Calculated properties

HSE06-D3(BJ)//r²SCAN+rVV10 run on SiO₂(101) (α-cristobalite, 4.9 NH₂/nm²), reaction N-H* + Si2Cl6 → N-Si(SiCl3)Cl2* + HCl (first ligand exchange; SiCl3 = trichlorosilyl), 1.63 nm² surface cell (remark: r2SCAN+rVV10 missed its lab check on barriers; a higher saddle may lie on the way; the surface is metastable, as it has a lower form) finished: forward reaction barrier from the adsorbed state = 0.42 eV, saddle-point energy relative to the separated reactants = -0.64 eV, energy barrier of the reverse surface reaction, from adsorbed products = 0.27 eV, ΔE‡_overall, largest rise from any state to a subsequent one, desorption step included = 0.68 eV
RPBE//r²SCAN+rVV10 run on F/Si(111), reaction H2(g) + F* → H* + HF(g) (exchange with a surface group; the two bonds swap partners) at a surface Si atom, 1.15 nm² surface cell (remark: not checked against measurements) finished: forward reaction barrier from the adsorbed state = 2.27 eV, saddle-point energy relative to the separated reactants = 2.28 eV, energy barrier of the reverse surface reaction, from adsorbed products = 1.49 eV